Simulation summary

With HSE06 on r2SCAN geometries, we obtain for Mn-doped β-Ga2O3 (C2/m, 4.17% of Ga sites substituted, 1.6×10²¹ cm⁻³) (neutral dopant in a periodic supercell, site coordinated by 6 O, undoped r2SCAN lattice parameters, C_s site symmetry, without SOC) (remark: not checked against measurements; another form is close in energy, and other methods may prefer it) a calculated mean energy of the second-lowest majority-spin impurity band in the gap (above the valence band edge) of 4.03 eV, a calculated bottom of the second-lowest majority-spin impurity band in the gap (above the valence band edge) of 4.00 eV, a calculated top of the second-lowest majority-spin impurity band in the gap (above the valence band edge) of 4.09 eV, a filling of the second-lowest majority-spin impurity band in the gap of 0.0 %, a share on Mn of the second-lowest majority-spin impurity band in the gap of 67 % and a share on Mn's neighbors of the second-lowest majority-spin impurity band in the gap of 24 %.

With TASK on r2SCAN geometries, we obtain for bulk AlSb (F-43m) in which O substitutes for 6.25% of the Sb (N_O = 1.1×10²¹ cm⁻³) (periodic array of neutral dopants, undoped r2SCAN+rVV10 lattice, site symmetry 3m, no SOC) (remark: not checked against measurements) a calculated mean energy of the second-lowest majority-spin impurity band in the gap (above the valence band edge) of 1.93 eV, a calculated bottom of the second-lowest majority-spin impurity band in the gap (above the valence band edge) of 1.66 eV, a calculated top of the second-lowest majority-spin impurity band in the gap (above the valence band edge) of 2.09 eV, a filling of the second-lowest majority-spin impurity band in the gap of 0.0 %, a share on O of the second-lowest majority-spin impurity band in the gap of 5 % and a share on O's neighbors of the second-lowest majority-spin impurity band in the gap of 28 %.

Calculations on MgZnO2, Pmc2₁ phase, with 12.5% of Mg replaced by Mo (2.6 × 10^21 cm^-3) (ordered alloy, periodic array of neutral dopants, at the undoped r2SCAN lattice, site symmetry 1, no spin-orbit coupling) with HSE06 on r2SCAN geometries (remark: not checked against measurements; the host is distorted throughout the cell; another form is close in energy, and other methods may prefer it) yield a calculated mean energy of the second-lowest majority-spin impurity band in the gap (above the valence band edge) of 2.19 eV, a calculated bottom of the second-lowest majority-spin impurity band in the gap (above the valence band edge) of 2.06 eV, a calculated top of the second-lowest majority-spin impurity band in the gap (above the valence band edge) of 2.25 eV, a filling of the second-lowest majority-spin impurity band in the gap of 100 %, a share on Mo of the second-lowest majority-spin impurity band in the gap of 65 % and a share on Mo's neighbors of the second-lowest majority-spin impurity band in the gap of 21 %.

With TASK on r2SCAN geometries, we obtain for Zn2SnO4 (P4122):Ta_Zn 6.25%, 1.5×10²¹ cm⁻³ (charge-neutral periodic doping, site bonded to 6 oxygen atoms, cell fixed to the undoped r2SCAN lattice, dopant site symmetry 1, no spin-orbit interaction) (remark: not checked against measurements; its carriers are neither clearly free nor bound) a calculated mean energy of the second-lowest majority-spin impurity band in the gap (above the valence band edge) of 1.96 eV, a calculated bottom of the second-lowest majority-spin impurity band in the gap (above the valence band edge) of 1.71 eV, a calculated top of the second-lowest majority-spin impurity band in the gap (above the valence band edge) of 2.03 eV, a filling of the second-lowest majority-spin impurity band in the gap of 100 %, a share on Ta of the second-lowest majority-spin impurity band in the gap of 8 % and a share on Ta's neighbors of the second-lowest majority-spin impurity band in the gap of 34 %.

With r²SCAN, we obtain for 3C-SiC (F-43m) with Cd on 3.12% of the C sites (1.5×10²¹ cm⁻³) (periodic array of neutral dopants, at the undoped r2SCAN lattice, no spin-orbit coupling) (remark: not checked against measurements; its carriers are neither clearly free nor bound) a calculated mean energy of the second-lowest majority-spin impurity band in the gap (above the valence band edge) of 1.92 eV, a calculated bottom of the second-lowest majority-spin impurity band in the gap (above the valence band edge) of 1.79 eV, a calculated top of the second-lowest majority-spin impurity band in the gap (above the valence band edge) of 2.17 eV, a filling of the second-lowest majority-spin impurity band in the gap of 100 %, a share on Cd of the second-lowest majority-spin impurity band in the gap of 28 % and a share on Cd's neighbors of the second-lowest majority-spin impurity band in the gap of 27 %.

With LAK on r2SCAN geometries, we obtain for bulk SiGe (F-43m) in which 1.56% of the silicon sites are occupied by manganese (impurity density 3.7×10²⁰ cm⁻³) (chemically ordered alloy, periodic neutral impurities, r2SCAN lattice of the undoped host, spin-orbit coupling neglected) (remark: not checked against measurements; the valence band edge is ill-defined) a calculated mean energy of the second-lowest majority-spin impurity band in the gap (above the valence band edge) of 0.44 eV, a calculated bottom of the second-lowest majority-spin impurity band in the gap (above the valence band edge) of 0.26 eV, a calculated top of the second-lowest majority-spin impurity band in the gap (above the valence band edge) of 0.61 eV, a filling of the second-lowest majority-spin impurity band in the gap of 3 %, a share on Mn of the second-lowest majority-spin impurity band in the gap of 21 % and a share on Mn's neighbors of the second-lowest majority-spin impurity band in the gap of 31 %.

Calculations on the 3C polytype of SiC (F-43m) with thallium substituting for 3.12% of the carbon at a dopant density of 1.5×10²¹ cm⁻³ (regularly spaced neutral dopants, constrained to the pristine r2SCAN cell, no SO coupling) with r²SCAN (remark: not checked against measurements) yield a calculated mean energy of the second-lowest majority-spin impurity band in the gap (above the valence band edge) of 1.68 eV, a calculated bottom of the second-lowest majority-spin impurity band in the gap (above the valence band edge) of 1.54 eV, a calculated top of the second-lowest majority-spin impurity band in the gap (above the valence band edge) of 1.92 eV, a filling of the second-lowest majority-spin impurity band in the gap of 100 %, a share on Tl of the second-lowest majority-spin impurity band in the gap of 30 % and a share on Tl's neighbors of the second-lowest majority-spin impurity band in the gap of 24 %.